Q: What does SevenNet-0 (machine-learned potential) give for a neutral In monovacancy (site 2 of 3) in Cu4In3O8Sc in P2/m, monoclinic (32-atom supercell, elemental reference states)?
A: The ΔEf is 5.7 eV.

Q: What does DFT (PBEsol) give for a neutral Pt vacancy (12-fold site) in Pt2PdAl in Fmmm (32-atom cell, from the pure elements)?
A: The ΔEf is 2.1 eV.

Task: estimate the PET-OMAD-S (machine-learned potential) result for a neutral La antisite on the Pd site in BLa2Pd6Sn in C2/m, monoclinic (30-atom supercell, elemental reference states).
Answer: ΔEf -0.3 eV

Task: estimate the DFT (r2SCAN) result for a neutral Ta antisite on the Se site in Nb4S2Se2Ta in C2/m, monoclinic (27-atom supercell, elemental reference states).
Answer: ΔEf 4.0 eV

Task: estimate the SevenNet-l3i5 (machine-learned potential) result for a neutral native Zr interstitial in C2GaZr3 in P6_3/mmc, hexagonal (36-atom supercell, elemental reference states).
Answer: ΔEf 0.8 eV

Task: estimate the DFT (PBEsol) result for a neutral native Nb interstitial in indium niobate in Pnc2, orthorhombic (24-atom supercell, elemental reference states).
Answer: ΔEf 2.3 eV

Q: What does N12 give for a neutral Co antisite on the Hf site in Al2Co2HfIr2Mn in P-4m2, tetragonal (32-atom supercell, elemental reference states) (remark: doubtful: it includes the strain energy of another functional's geometry)?
A: The ΔEf is 2.8 eV.

Q: What does DFT (PBEsol) give for a neutral Mo monovacancy (site 2 of 3) in C6CrMo3Ta2 in P3m1, trigonal (48-atom supercell, elemental reference states)?
A: The ΔEf is 6.1 eV.

Task: estimate the DFT (PBEsol) result for a neutral Ti antisite on the Zr site (8-fold site) in O8TiZr3 in I-42m, tetragonal (24-atom supercell, elemental reference states).
Answer: ΔEf 2.3 eV

Q: What does mBEEF give for a neutral Ge monovacancy (next to 3 Si and 1 Sn) in Ge3Si7Sn4 in P1, triclinic (28-atom supercell, elemental reference states) (remark: doubtful: it includes the strain energy of another functional's geometry)?
A: The ΔEf is 1.3 eV.

Task: estimate the rVV10 result for a neutral Ge monovacancy (site 6 of 6) in Ge8S3Se5 in P1, triclinic (32-atom supercell, elemental reference states).
Answer: ΔEf 1.8 eV

Task: estimate the PET-OMat-S (machine-learned potential) result for a neutral B vacancy in Ga3BAs4 in P3m1 (32-atom cell, from the pure elements).
Answer: ΔEf 0.2 eV

Q: What does DFT (r2SCAN) give for a neutral Ni monovacancy (next to 8 Mo and 4 W) in Mo3Ni2W3 in P4mm, tetragonal (32-atom supercell, elemental reference states)?
A: The ΔEf is 3.0 eV.

Q: What does HSE06+D3(BJ) give for a neutral Li interstitial defect in tellurium tetraiodide in P-1, triclinic (I-rich environment, 30 atoms per supercell) (remark: doubtful: it includes the strain energy of another functional's geometry)?
A: The ΔEf is -1.7 eV.

Task: estimate the DFT (r2SCAN) result for a neutral H interstitial defect in Al4As3Sb in I2_12_12_1, orthorhombic (32-atom supercell, elemental reference states) (remark: doubtful).
Answer: ΔEf 2.0 eV

Q: What does DFT (LDA) give for a neutral Al monovacancy (site 2 of 6) in Al3N2P in Cm, monoclinic (36-atom supercell, elemental reference states) (remark: doubtful: it includes the strain energy of another functional's geometry)?
A: The ΔEf is 4.4 eV.